polar orthorhombic (Pca21) HfO2 with Gd on 6.25% of the cation sites and compensating vacancies on 1.56% of the O sites, clamped to the polar phase's (111) plane at +3% biaxial strain, in its own lowest orientation, one quasi-random Hf30Gd2O63 cell by r2SCAN+rVV10 (remark: not checked against measurements) -> shortest edge of the pseudocubic cell 5.107 Å, middle edge of the pseudocubic cell 5.121 Å, longest edge of the pseudocubic cell 5.317 Å